Simulation summary

Sr₃Se₂S (space group Immm), CB electrons
functional: r2SCAN + SOC
thermopower at 300 K for a doping level of 1e+18 cm⁻³: -493 uV/K
thermopower at 300 K for a doping level of 1e+19 cm⁻³: -298 uV/K
thermopower at 300 K for a doping level of 1e+20 cm⁻³: -123 uV/K
thermopower at 300 K for a doping level of 1e+21 cm⁻³: -30 uV/K

type-II clathrate Ge
functional: r²SCAN
lattice vibrational free energy at 50 K: 35 meV per atom
lattice vibrational free energy at 100 K: 31 meV per atom
lattice vibrational free energy at 200 K: 14 meV per atom
lattice vibrational free energy at 298 K: -13 meV per atom
lattice vibrational free energy at 600 K: -140 meV per atom
lattice vibrational free energy at 1000 K: -367 meV per atom